First-principles data

PBEsol on HSE06 geometries gives a substitutional C impurity at the O site (C_O) in beta-Ga2O3 [No. 12] (charge +1, spin 1/2, on the O site with 3 Ga at a mean 1.87 Å, about Cs symmetry, nucleus: O with 1 C at 1.45 Å and 2 Ga at 1.99 to 2.00 Å, 1.45 Å from the atom with the most spin) (remark: this charge is never the stable one) an isotropic ¹⁷O hyperfine coupling a of -2.70 MHz, an axial ¹⁷O hyperfine coupling b (A∥ = a + 2b) of -11.4 MHz, a quadrupole coupling eQVzz/h of ¹⁷O of -6.86 MHz and a net spin on the atom (in its Voronoi cell) of 0.066 electrons.